SevenNet-0 (machine-learned potential) gives WMoO$_{6}$ (P2$_{1}$) ((001) in-plane biaxial strain of +1%) (remark: doubtful) a volume per atom of 14.7 Å³ per atom.
HSE06 gives ScInAl2N4 (P3m1) (-0.75% biaxial strain in the (11-20) plane) a calculated minimum direct band gap of 2.743 eV.